First-principles data

| Compound | Symmetry | System | Method | Remark | Result |
|---|---|---|---|---|---|
| O/H-Ge(110) (one H atop every surface Ge, 26.5 O per nm²) | - | removal of one surface atom as Ge(g), 1.36 nm² cell | rev-vdW-DF2//r2SCAN+rVV10 | not checked against measurements; a rebuilt layer, which a real surface needn't reach; an upper bound | energy of removal at the most favourable site found, using surface ligands where any are needed 4.60 eV |
| β-Si3N4 | P63/m | C on Si's site next to Ti on Si's site, charge -3, spin 1/2, about C1 symmetry, nucleus: Ti with 4 N at 1.91 to 2.07 Å, part of the defect and with the most spin | PBEsol on HSE06 geometries | not checked against measurements; the sign means little, as η is near 1 | ⁴⁷Ti QCC 34.8 MHz |
| near-interface N vacancy in Si3N4/Si(111) | - | 0.8 Å into the amorphous Si3N4 from interface 1, at a site bonded to 3 Si | r2SCAN | one site in one model; shallow levels aren't counted | stable charge state throughout the Si band gap 1 e |
| amorphous HfO2 with 6.7 F atoms/nm² | - | Cl atom (bonded to B, and to Hf of the surface; Cl-B 1.87 Å, Cl-surface Hf 3.00 Å) of intact adsorbed BCl3, coverage 0.84 per nm² | r2SCAN ΔSCF on r2SCAN+rVV10 geometries | its lab check passed, but had no case like this; one small patch, and a learned potential made the glass; the surface is metastable, as it has a lower form | binding energy E_b of the chlorine 2p3/2 level with respect to the vacuum level of the surface without adsorbates (calibrated to one measured line) 204.81 eV |
| free-standing (110) slab of monoclinic (P21/c) Hf0.5Zr0.5O2 with 8 cation layers | - | Hf and Zr in alternate planes, with 1 HCl taken up on each face per 38 Å² cell | r2SCAN+rVV10 | not checked against measurements; sensitive to the arrangement of H | deviation of the cation interplanar spacing d_7,8 from its bulk value (planes indexed from the higher-vacuum-level surface) -7.5 % |
| the reactant complex of the gas-phase reaction MoO2Br2 + Si(NH2)3 → MoOBr2 + Si(O)(NH2)3 | - | doublet; second reactant: a molecular model of a K centre, which is a threefold Si with an unpaired electron; surface modeled: silicon nitride | r2SCAN-D4//ωB97X-D3(BJ) | not checked against measurements | H − H(separated reactants) at 298 K -83.0 kJ/mol |
| amorphous In-Ga-Zn-O (In:Ga:Zn = 1:4:1) | - | Ga atom (bonded to 4 O; to 5 O without the defect; 2.73 Å from the defect) at interstitial H (charge +1; as a hydroxyl; nearest metals Ga at 2.3 Å, Zn at 2.4 Å, Zn at 2.4 Å, Ga at 2.7 Å and Ga at 3.0 Å) | r2SCAN | such values missed their lab check; a learned potential made the glass | ⁷¹Ga NMR quadrupolar coupling parameter C_Q 26.4 MHz; η_Q 0.46 |
| CH3CH2I* → CH3CHI* + H* on Ir(111) at a MeCp precoverage of 1.9 nm⁻² | - | 1.61 nm² cell | optB88-vdW//rev-vdW-DF2 | the same calculation in rev-vdW-DF2 missed its lab check on clean surfaces' barriers; the barrier may be too high, as the path starts above the reactants' lowest state | activation barrier relative to the adsorbed reactant 1.16 eV; reverse reaction barrier with respect to separately adsorbed products 1.24 eV |
| C | Fd-3m | Au on C's site, net spin 3 μB at charge 0 and 2 μB at charge -1 | HSE06 | - | (0/-) charge transition level above the VBM 3.45 eV; (0/-) charge transition level below the CBM 1.85 eV |
| SiC | F-43m, cubic | F dopant on the C sublattice at the Si-core Lomer dislocation (pure edge), Burgers vector 1/2⟨110⟩, line along ⟨110⟩, glide plane (001), core structure: 5/7 ring, one defect per 12.3 Å of line | r2SCAN | an electronic state is unsure; the crystal between the cell's cores is strongly sheared | shortest interatomic distance to F at the core in charge state +1 1.63 Å; Löwdin atomic charge of F at the dislocation core (defect charge state +1) -0.48 e; lowest-energy site to core center distance (q = +1) 0.8 Å; excess Voronoi volume of its most stable site in the clean dislocation core, for charge state +1 32.7 % |
| otherwise H-covered Si(001)-2×1 | - | band of the Ge-H stretch of GeH bonded to Ge and two Si (one mode per cell) at the reacting site before the step Br* + H* → HBr(g) (at the two atoms of one dimer (Ge-Br and Ge-H)), 2.4 nm² cell | r2SCAN+rVV10 | - | average length of the bonds undergoing the stretching vibration 1.536 Å; Cartesian spring constant between the bonded atoms along the internuclear axis 15.4 eV/Å² |
| isolated Ru adatom on Ni(111) under 1.5% biaxial tensile strain | - | - | r2SCAN+rVV10 | this method missed its lab check on metal adatoms | ΔE_ads from the free atom (negative = exothermic) -4.659 eV |
| hydroxylated α-Al2O3(0001) surface with 15.3 bridging OH groups per nm² | - | surface O atom (bonded to H and 2 Al, and to W of the adsorbate; donating 2 H bonds to O; 0.2 Å above the adsorbate-free surface's top heavy atom) beside the adsorbed product of the step W(CO)6 → W(CO)5* + CO, coverage 0.73 per nm² | PBEsol ΔSCF on r2SCAN+rVV10 geometries | its lab check passed, but had no case like this; the product may have lower forms | binding energy E_b of the oxygen 1s level with respect to the vacuum level of the surface without adsorbates (calibrated to one measured line) 535.91 eV; O 1s binding energy shift relative to the substrate peak 1.57 eV |
| one HCl molecule on a suspended 1H-MoS2 monolayer with a nanopore of one ring, three Mo and three S columns missing | - | dissociated and chemisorbed | r2SCAN+rVV10 | one such state, which may not be the lowest | d(COM–sheet mid-plane) 0.31 Å; in-plane distance from the molecule's centre of mass to the defect centre 1.29 Å; Bader charge of the molecule's atoms together -0.53 e; closest Cl(molecule)···Mo(sheet) contact 2.32 Å; closest H(molecule)···S(sheet) contact 1.35 Å; Cl-H distance between the molecule's formerly bonded atoms 2.369 Å |
| (101)-oriented alpha-cristobalite SiO2 with 4.9 Q3 Si-OH surface sites per nm² | - | band of the bend of OH bonded to Hf and Si (one mode per cell) at the reacting site after the step Ge-O-H* + Hf(NMe2)4 → Ge-O-Hf(NMe2)3* + HNMe2 (earlier: GeCl4 binds at O-H and loses Cl as HCl, then H2O replaces the grafted group's Cl with OH, releasing HCl (three times)), 1.6 nm² cell | r2SCAN+rVV10 | such values missed their lab check in r2SCAN+rVV10; the product may have lower forms | harmonic frequency 1009 cm⁻¹; harmonic freq. (deuterated, H → D) 785 cm⁻¹ |
| additional niobium atom in the amorphous Ru50Ti50 matrix | - | relaxed from the largest voids, mean over sites | r2SCAN | this method missed its lab check; a learned potential made the glass; single hops understate the barrier to diffusion | energy barrier of the most facile single hop 1.32 eV |
| Cl-terminated Si0.5Ge0.5(100)-(2×1) with one Cl per dimer atom | - | etch step (*Si)SiCl3 → *SiCl + SiCl2(g) (SiCl2 leaving; once the site has reacted with 2 Cl2), at the Si that starts bonded to Cl at 2.05, Cl at 2.05, Cl at 2.06 and Si at 2.46 Å, whose 2.06 Å bond breaks, whose 2.46 Å bond breaks, 1.22 nm² cell | transition-state theory on HSE06-D3(BJ)//r2SCAN+rVV10 with a ωB97M-V cluster correction | r2SCAN+rVV10 missed its lab check on barriers; includes the strain of a crowded layer; one random arrangement of the alloy; the products lie above the transition state | common logarithm of the barrier-crossing rate coefficient in s⁻¹ at 25 °C 0.2; common logarithm of the barrier-crossing rate coefficient in s⁻¹ at 250 °C 5.7; common logarithm of the barrier-crossing rate coefficient in s⁻¹ at 600 °C 8.7 |
| C vacancy (V_C) near the SiO2/4H-SiC(1-100) interface | - | 0.2 Å into the 4H-SiC from interface 1, at a site bonded to 1 O + 3 Si | r2SCAN | one site in one model; shallow levels aren't counted; the defect moves or rebonds away from this site; its rebonding leaves an atom further out short of a bond | equilibrium charge state for E_F = E_VBM of 4H-SiC 1 e; stable charge state for E_F at the 4H-SiC conduction band minimum 0.00 e |
| bare hexagonal La2O3(0001) | - | band of the antisymmetric La-O stretch of O bonded to three La and Mo (mixed with the La-O stretch of O bonded to La and Mo; 2 modes per cell) at the reacting site after the step MoO2Cl2 → MoO2Cl* + Cl*, 1.2 nm² cell | r2SCAN+rVV10 | the product may have lower forms; less sure, as it couples to atoms that were held | band composition (share of the assigned motion) 73 % |
| In-Ga-O in the amorphous phase (In:Ga at. ratio 2:1) | - | In atom (bonded to 6 O; 3.17 Å from the defect) at interstitial H (charge -1; as H on metal; nearest metals In at 1.8 Å, Ga at 2.5 Å, Ga at 2.8 Å, Ga at 2.9 Å and Ga at 3.0 Å) | r2SCAN | such values missed their lab check, which had only other elements; a learned potential made the glass; usually not the lowest form at this charge; includes a lasting rearrangement of the glass | ¹¹⁵In C_Q 158 MHz; η_Q 0.70 |
| Ga-Zn-O in the amorphous phase (Ga:Zn at. ratio 5:1) | - | O atom (of a hydroxyl; neighbours Ga at 1.83 Å (which has 4 O), Ga at 1.92 Å (3 O); H at 1.054 Å; 1.05 Å from the defect) at interstitial H (charge -1; as a hydroxyl; nearest metals Ga at 2.3 Å, Ga at 2.4 Å, Ga at 2.6 Å, Ga at 2.7 Å and Zn at 3.1 Å) | r2SCAN | not checked against measurements; a learned potential made the glass; metals trap two of the electrons; without the cell's charged background, about 0.2 eV higher per unit of positive charge; with the core hole its sign may differ | initial-state O 1s binding energy relative to the average for oxygen in the defect-free film 0.42 eV; defect-induced initial-state shift in the O 1s binding energy of the same atom 0.72 eV |
| reaction RhCl(CO)* → RhCl* + CO* on Si-terminated MnP-type RhSi(011) (axes b < a < c) precovered with 3.8 Cl per nm² | - | 1.58 nm² cell | rev-vdW-DF2 | the barrier may be too high, as the path starts above the reactants' lowest state; the saddle has no imaginary mode on a rigid slab | Rh–C distance in the transition state, breaking bond 3.26 Å; total net Bader charge of the adsorbed species in the TS geometry -0.75 e; ZPE correction to E_a,fwd -0.02 eV |
| amorphous In-Ga-Zn-O (In:Ga:Zn = 2:3:1) | - | In atom (with a share of the trapped electrons; neighbours O at 2.10, 2.10 and 2.10 Å; nearest metal In at 2.83 Å; 2.84 Å from the defect) at interstitial H (charge -1; as a hydroxyl; nearest metals In at 2.6 Å, Ga at 2.6 Å, In at 2.7 Å, Ga at 2.8 Å and In at 2.8 Å) | LAK on r2SCAN geometries | such values missed their lab check, which had only other elements; a learned potential made the glass; metals trap two of the electrons, and in HSE06 such forms are almost never as stable as charge +1; includes a lasting rearrangement of the glass | ¹¹⁵In C_Q -188 MHz; η_Q 0.76 |
| Zn replacing Si near the interface of an amorphous SiO2 layer on amorphous InGaZnO4 | - | 0.5 Å into the amorphous SiO2 from interface 2, at a site bonded to 4 O | HISS | one site in one model; shallow levels aren't counted; includes a wider rearrangement of the stack | stable defect charge at E_F − E_V = 0, with E_V that of a-InGaZnO4 0.00 e; equilibrium charge state at E_F = E_C in a-InGaZnO4 -2 e |